With r2SCAN+rVV10 on rev-vdW-DF2 geometries, we obtain for an ordered monolayer of the thiol C12H23F3S (R-SH → RS* + ½ H2, R = 12,12,12-trifluorododecyl) on adsorbate-free Ag(111) surface (remark: this kind of calculation missed its lab check; without the metal adatoms that real thiolates bind) a packing density with the lowest energy per molecule (out of 3.47, 3.97 and 4.63) of 3.47 molecules/nm². With DD-r2SCAN, we obtain for a vanadium-on-aluminum substitution in rhombohedral perovskite AlLaO3 (in its lowest form at each charge) (remark: rough, as the host's stress is far from linear; the supercell may bias an open shell's anisotropy; not checked against measurements) a lowest principal value of the elastic dipole (positive if it expands the crystal) (charge 0) of 7.1 eV, a middle principal value of the elastic dipole (positive if it expands the crystal) (charge 0) of 9.3 eV and a highest principal value of the elastic dipole (positive if it expands the crystal) (charge 0) of 9.3 eV.